First-principles data

| crystal | symmetry | case | method | remark | result |
|---|---|---|---|---|---|
| platinum monoboride | No. 139 | - | PBEsol | doubtful: it relaxed to a cell whose proportions differ from the given one's by over 8% | average DOS within approximately ±0.4 eV of the Fermi level 0.107 states/eV per atom |
| Cu4K4S3Se | No. 44 | +2.4% biaxial strain in the (010) plane | PET-OMAD-S+D3(BJ) (machine-learned potential) | without LO-TO splitting | maximum zone-center phonon frequency (no LO-TO splitting) 299 cm^-1 |